Simulation summary

rev-vdW-DF2 gives c-C(CHCH2)CCCHCH/Ru(10-15) (remark: this method missed its lab check) a formation energy (against CH4(g) and H2(g)) of 5.73 eV.
RPBE//rev-vdW-DF2 predicts that cyclo-C(CH3)CH2CH2CH2CH2 adsorbed on the Al/Sc-terminated Al3Sc(111) surface (remark: the same calculation in rev-vdW-DF2 missed its lab check) has a formation energy (against CH4(g) and H2(g)) of 6.22 eV.
rev-vdW-DF2 gives Mo(OH)Cl4 bound to the (001) face of β-Mo2N terminated by both molybdenum and nitrogen (remark: this method missed its lab check) a formation energy (against Mo(s), HCl(g), H2O(g) and H2(g)) of -7.10 eV.
RPBE//rev-vdW-DF2 predicts that c-CCHCHCHCH/Rh(111) (remark: the same calculation in rev-vdW-DF2 missed its lab check) has a formation energy (against CH4(g) and H2(g)) of 6.66 eV.
rev-vdW-DF2 predicts that AlH(CH3)2Br adsorbed on the (110) facet of Al3Ta with Al as the terminating layer (remark: this method missed its lab check) has a formation energy (against Al(s), HBr(g), CH4(g) and H2(g)) of -1.38 eV.
rev-vdW-DF2 gives cyclo-CCCH2CHCCCHCH adsorbed on the Al/Ir-terminated IrAl(110) surface (remark: this method missed its lab check) a formation energy (against CH4(g) and H2(g)) of 9.43 eV.
RPBE//rev-vdW-DF2 gives SiH3SiH2 adsorbed on the Co/Si termination of CoSi(100) (remark: the same calculation in rev-vdW-DF2 missed its lab check) a formation energy (against SiH4(g) and H2(g)) of -1.50 eV.
optB88-vdW//rev-vdW-DF2 predicts that AlHCp adsorbed on Al/Co-terminated CoAl(110) (remark: the same calculation in rev-vdW-DF2 missed its lab check) has a formation energy (against Al(s), CH4(g) and H2(g)) of 3.52 eV.
rev-vdW-DF2 gives CH3CC adsorbed on Si-terminated PtSi(011) (axes b < a < c) (remark: this method missed its lab check) a formation energy (against CH4(g) and H2(g)) of 3.75 eV.
r2SCAN+rVV10 predicts that an O vacancy near the interface of amorphous HfO2 on monolayer WSe2 (5.0 Å into the amorphous HfO2 from interface 2, at a site bonded to 3 Hf, Fermi level at the VBM of monolayer WSe2, against O2 molecules) (remark: one site in one model; the defect moves or rebonds away from this site; a lower structure may be missing; not checked against measurements) has a formation energy (charge +2) of 3.44 eV.
HISS gives interstitial O in amorphous InGaZnO4 (cooled at 270 K/ps) (at a site where it rests at charge 0 as a peroxide ion, with O bonded to Ga at 1.98 Å, Ga at 2.12 Å, and O bonded to In at 2.09 Å, In at 2.22 Å, Fermi level at the conduction band minimum, against ½O2) (remark: a learned potential made the glass; not checked against measurements, and a related check on crystals missed; one site in one model) a formation energy (charge 0) of 0.83 eV and a formation energy (charge -2) of -2.48 eV.
rev-vdW-DF2 gives dmap adsorbed on Ni(111) (dmap: 1-dimethylamino-2-propoxide) (remark: this method missed its lab check) a formation energy (against CH4(g), H2O(g), NH3(g) and H2(g)) of 3.11 eV.
HSE06 predicts that H_i defect in amorphous In-Ga-Zn oxide, cation ratio In:Ga:Zn = 2:1:2 (average for 3 sites where 1 In and 2 Zn surround the hydroxyl oxygen, Fermi energy at the conduction band edge, chemical potential set by ½H2) (remark: a learned potential made the glass; not checked against measurements) has a formation energy (charge +1) of -0.94 eV.
HSE06 (relaxed in HSE06) gives interstitial F in amorphous In2O3 (at a site where it rests at charge -1 as a fluoride ion, with F bonded to In at 2.15 Å, In at 2.17 Å, Fermi level at the conduction band minimum, against ½F2) (remark: a learned potential made the glass; not checked against measurements; one site in one model) a formation energy (charge -1) of -2.57 eV.
r2SCAN predicts that F_i in a-Ga-Zn-O (Ga:Zn = 1:2) (site where it relaxes to a fluoride ion in the -1 charge state, F coordinated to two Ga (2.01, 2.11 Å) and one Zn (2.28 Å), Fermi level at the CBM, referenced to ½F2) (remark: a learned potential made the glass; not checked against measurements; one site in one model) has a formation energy (charge -1) of -2.85 eV.
RPBE//rev-vdW-DF2 predicts that SiH2 adsorbed on the W(110) surface (remark: the same calculation in rev-vdW-DF2 missed its lab check) has a formation energy (against SiH4(g) and H2(g)) of -1.59 eV.